## Se-site-doped 2H-WSe2 (P63/mmc) with an atomic ratio Sb/(Se + Sb) of 2.08% (6.7×10²⁰ cm⁻³), layered bulk, ordered array of neutral dopants, undoped r2SCAN+rVV10 cell
r2SCAN on r2SCAN+rVV10 geometries results
remark: the same calculation in HSE06 missed its lab check
change from spin-orbit coupling in the optical effective mass (undoped host with as many holes in rigid bands): -11 %

## In-doped MgZnO2 (Pmc2₁), 12.5% In_Zn, 2.6×10²¹ cm⁻³, neutral dopants arranged periodically in an ordered alloy, cell fixed to the undoped r2SCAN cell
DFT (r2SCAN) results
remark: the same calculation in HSE06 missed its lab check
change from spin-orbit coupling in the optical effective mass (undoped host with as many electrons in rigid bands): 0.0 %

## Se-site-doped 2H-MoSe2 (P63/mmc) with an atomic ratio I/(Se + I) of 2.08% (6.7×10²⁰ cm⁻³), layered bulk, ordered array of neutral dopants, undoped r2SCAN+rVV10 cell
r2SCAN on r2SCAN+rVV10 geometries results
remark: the same calculation in HSE06 missed its lab check
change from spin-orbit coupling in the optical effective mass (undoped host with as many electrons in rigid bands): 0.0 %

## heavily beryllium-doped GaAlAs2 (P-4m2) with 12.5% aluminum-site substitution (1.4×10²¹ cm⁻³), neutral dopants arranged periodically in an ordered alloy, cell fixed to the undoped r2SCAN cell
DFT (r2SCAN) results
remark: the same calculation in HSE06 missed its lab check
change from spin-orbit coupling in the optical effective mass (undoped host with as many holes in rigid bands): 19 %